Simulation summary

formula & symmetry & case & method & remark & result \\
\hline
TiMo$_3$ & - & (010) thin film, approx. thickness: 9 Å, orientation: {110} (parent cubic basis), substitution: Ta for outermost Ti & HSE12s+SOC & - & density of states within about 0.2 eV of the Fermi level 0.602 states/eV per atom \\
MnFe(11-20) surface & #166 & 6.1 Å thick & PBEsol+DMFT & - & largest lasting moment of a d shell in the paramagnet 3.106 μB; largest instantaneous moment of a d shell 3.399 μB \\
Mg2MnGaN4 & Pmn21 & (010) surface, 11.4 Å film & HSE & - & mean distance to the nearest neighbour 1.851 Å; distance between the film's outermost nuclei 9.326 Å; shortest distance between two atoms 1.734 Å \\
Mg$_4$ZnGa(110) surface & #123 & 4.6 Å thick & GGA-PBEsol & - & density of states within about 0.2 eV of the Fermi level 0.446 states/eV per atom \\
NiAgZn4 & C2/m & (100) surface, 12.9 Å film & r2SCAN+rVV10 & - & surface energy 1.27 J/m2 \\
ordered In$_{0.5}$Al$_{0.5}$P & #8 & - & PET-MAD-S 1.6 (machine-learned potential) & - & volume 23.0 Å³/atom \\
Sn2PtSe6 & R-3 & sheet, 2 layers & rev-vdW-DF2 & - & cleavage energy 0.29 J/m2 \\
LuSi$_2$TaO$_8$ & #119 & $\mathrm{V_{Si}}^{0}$ center (site 2 of 2), supercell size: 36 atoms, reference: pure elements & SOGGA & doubtful: it includes the strain energy of another functional's geometry & defect formation energy 11.30 eV \\